First-principles data

We ran PBEsol on H$_{8}$CdCuO$_{4}$Cl$_{4}$ in P$\bar{1}$, No. 2 and found that its lattice parameter a is 3.985 Å, its b is 6.977 Å and its c-axis lattice parameter is 8.426 Å.